At the HSE level, the selenium–gold complex (SeSi–AuSi) in elemental silicon (Si) (charge +1, spin 1, about C3v symmetry, nucleus: Si with 4 Si at 2.35 to 2.36 Å, 7.71 Å from the atom with the most spin, mean of 6 alike) (remark: the ground state is unsure; the isotropic part lacks core polarization) shows an eigenvalue of A(²⁹Si) closest to zero of -2.45 MHz, a ²⁹Si principal hyperfine coupling constant (intermediate in magnitude) of -2.58 MHz and a largest-magnitude principal component of A(²⁹Si) of -5.63 MHz.